Computed values

Calculations on a surface Hf atom (bonded to 6 O, and to O of the adsorbate; 1.8 Å below the adsorbate-free surface's top heavy atom; one of 2 alike) beside reacted HCOOH (split into CHO2 (on Hf) and H (on O)) on hydroxylated monoclinic HfO2(-111), with 2.3 terminal OH and 2.3 bridging OH per nm² (coverage 0.76 per nm²) with HSE06 ΔSCF on r²SCAN+rVV10 geometries (remark: its lab check passed, but had no case like this; other products may be lower; less sure for a transition metal in a compound) yield a binding energy offset of the hafnium 4f7/2 photoemission peak from the substrate's own peak of 0.17 eV.